Simulation summary

When the (201) surface of Hf₂In (space group I4/mcm) is calculated with r²SCAN+rVV10, the E_vac − EF is 4.1 eV.

When Y₄GeTe₄ (space group C2/m) is calculated with r²SCAN+rVV10, the total magnetic moment per atom is 0.0 μB per atom.

We ran r²SCAN on the (110) surface of NdMn₁₂ (space group I-4m2) and found that its H adsorption energy (r2SCAN) is -0.71 eV, its N adsorption energy (r2SCAN) is -2.12 eV and its r2SCAN-calculated ΔΔE_ads(H − N) is 1.41 eV.

We ran G₀W₀@r²SCAN (with r²SCAN's spin-orbit coupling added) on MgCd3Se4 (space group P-43m) and found that its calculated minimum direct band gap (G0W0+SOC) is 2.26 eV and its calculated ΔEg (direct minus fundamental, SOC-corrected G0W0) is 0.00 eV.

When the (111) surface of Zr4ZnSi (space group P4/mcc) is calculated with r²SCAN, the E_vac − EF is 3.5 eV.

When MgPd2Si (space group Pnma) is calculated with r²SCAN, the formation enthalpy is -0.7 eV per atom.

When Sr₅CuNb₃₆O₉₆ (space group P1) is calculated with r²SCAN (remark: the magnetic order is undecided), the highest magnetic moment on any atom is 0.63 μB and the magnetic polarization J is 0.01 T.

When Na in an interstitial position in stannite-type Cu₂HgSnSe₄ is calculated with a hydrogen-like model (on r²SCAN's band mass) (remark: a hydrogen-like estimate), the donor ionization energy ΔED from the conduction band edge is 0.01 eV and the depth of the defect's deepest level from the nearer band edge is 0.01 eV.

We ran r²SCAN+rVV10 on MgGeTeO₆ (space group P4₂nm) and found that its formation enthalpy is -1.9 eV per atom.

We ran r²SCAN on LiSrAs (space group Pnma) and found that its D_calc is 4.04 g cm⁻³, its formation energy with respect to competing phases is -62 meV per atom and its cohesive energy Ec is 3.29 eV per atom.

When Cu₂HgSiS₄ (space group Pmn2₁) is calculated with r²SCAN, the D_calc is 5.24 g cm⁻³, the formation energy with respect to competing phases is -1 meV per atom and the cohesive energy Ec is 3.58 eV per atom. In experiments on it, the density is 5.2271 g/cm³ (orthorhombic, X-ray density).

When ordered MgGeAs₁.₅P₀.₅ (space group C2) is calculated with r²SCAN, the formation enthalpy is -0.4 eV per atom.

We ran r²SCAN+rVV10 on ordered Sb₂Te₁.₅Se₁.₅ (space group Pmc2₁) and found that its atomic volume is 32 Å³ per atom.

We ran r²SCAN+rVV10 on Sr₂CdIn₃ (space group Cm) and found that its D_calc is 6.04 g cm⁻³, its formation energy with respect to competing phases is 5 meV per atom, its cohesive energy Ec is 2.76 eV per atom and its Fermi-level density of states is 0.33 per eV per atom.

We ran r²SCAN+rVV10 on MgSb₂ (space group Immm) and found that its incompressibility is 57 GPa.

We ran r²SCAN on the (0001) surface of Sc₆TeO₁₂ (space group R-3) and found that its ionization potential is 7.0 eV.